compound & symmetry & case & functional & remark & result \\
\hline
Ru-Rh-Co-Al compound Ru$_2$RhCo$_3$Al$_6$ & Pm & neutral Co vacancy (site 1 of 3), 36-atom supercell, referenced to the pure elements & DFT (r2SCAN) & - & E$_f$ 1.45 eV \\
Nb$_2$MoVS$_8$ (niobium molybdenum vanadium sulfide) & Imm2 & - & DFT (LDA) & - & density of electronic states g(E) within roughly 0.4 eV on either side of the Fermi level 0.626 states/eV per atom \\
Co-Pd-Al compound Co$_4$PdAl$_5$ & P4/mmm & (110) slab, film 7.9 angstroms in thickness & DFT (r2SCAN) & - & electron work function 4.89 eV \\
weberite-type InAg$_2$MgF$_7$ & - & - & DD-r²SCANH & - & calculated widest band gap in the vicinity of the Fermi level 6.043 eV; calculated electronic gap between occupied and empty levels 6.043 eV \\
LiNbO3-type ULiO$_3$ & - & Hg-on-Li substitution, 1 out of 8 & DFT (PBEsol) & - & cell parameter a 5.440 Å; length of lattice vector c 15.12 Å; mean dopant-site bond length (CN = 3) 2.544 Å; ΔV$_{atom}$/V$_{atom}$ 2.691 % \\
1T-ZrTe$_2$ & P$\bar{3}$m1 & Mo-on-Zr substitution, 1 out of 9 & rVV10 & doubtful & density of electronic states g(E) within roughly 0.4 eV on either side of the Fermi level 0.384 states/eV per atom; net spin magnetic moment per cell 2.262 μB; maximum site-projected spin moment 1.776 μB \\
La-Ru-Sn compound La$_4$RuSn & C2/c & - & HISS & doubtful: the cell's symmetry or starting geometry may have kept it from a lower structure & density of electronic states g(E) within roughly 0.4 eV on either side of the Fermi level 0.740 states/eV per atom \\
Sr-Pd-Al compound SrPd$_2$Al & R$\bar{3}$m & - & r²SCAN+rVV10 & - & density of electronic states g(E) within roughly 0.2 eV on either side of the Fermi level 0.433 states/eV per atom; ⟨v$_F$⟩ 6.739 10⁵ m/s \\
SnSi$_5$C$_3$Ge$_3$ & Pmm2 & P-on-C substitution (site 1 of 3), 1 out of 12 & GFN1-xTB (tight binding) & - & density of electronic states g(E) within roughly 0.4 eV on either side of the Fermi level 0.097 states/eV per atom \\
Hf$_4$GeSi & I422 & (100) slab, film 6.5 angstroms in thickness & DFT (r2SCAN) & - & nearest-neighbor distance averaged over all atoms 2.686 Å; geometric slab thickness excluding atomic radii 4.957 Å; shortest interatomic distance 2.616 Å \\
W-Mn-Al compound WMn$_2$Al & Fm$\bar{3}$m & - & DFT (r2SCAN) & - & net magnetic moment μ 0.93 Bohr magnetons per atom \\
Na-Sr-Sn compound Na$_{10}$SrSn$_{12}$ & I$\bar{4}$3m & - & DFT (PBEsol) & - & calculated widest band gap in the vicinity of the Fermi level 0.681 eV; calculated electronic gap between occupied and empty levels 0.681 eV \\
YCu4Zn2 & I4/mmm & (101) surface, 7.8 Å film & PET-MAD-S 1.6 (machine-learned potential) & - & surface energy γ 1.57 J m⁻² \\
W2MoSe2Te4 & P3m1 & neutral Te vacancy (site 1 of 4), 36-atom cell & MVS & - & calculated widest band gap in the vicinity of the Fermi level 0.295 eV; calculated electronic gap between occupied and empty levels 0.295 eV \\
MnFe2Ni & I4/mmm & (100) surface, 6.9 Å film & DFT (PBEsol) & doubtful & nearest-neighbor distance averaged over all atoms 2.414 Å; geometric slab thickness excluding atomic radii 5.422 Å; shortest interatomic distance 2.382 Å \\
CsHgTlCl6 & P312 & - & hybrid DFT (HSE06) & - & calculated energy band gap 3.36 eV \\